Simulation summary

compound; symmetry; theory; volume-normalised absorption cross-section of a small spherical particle in water over 400–700 nm [μm²/μm³]; volume-normalised absorption cross-section of a small spherical particle in water over 700–1350 nm [μm²/μm³]
monoclinic NbRh; P2/m, monoclinic; r2SCAN meta-GGA; 11; 3.9
Y2Au3Ga; Pmm2; r2SCAN meta-GGA; 26; 6.0
hexagonal Hf2TaInC2; P63/mmc, hexagonal; r2SCAN meta-GGA; 14; 4.6
orthorhombic ErPtGe; Pnma, orthorhombic; r2SCAN meta-GGA; 16; 7.8
orthorhombic La4PtGa3; Pmm2, orthorhombic; r2SCAN meta-GGA; 20; 5.7
rhombohedral Mg2Pd4SnBi; R-3m, rhombohedral; r2SCAN meta-GGA; 19; 8.2
monoclinic Y5NiS4; C2/m, monoclinic; r2SCAN meta-GGA; 28; 11
MoIr2Zn; P4/mmm; r2SCAN meta-GGA; 10; 4.3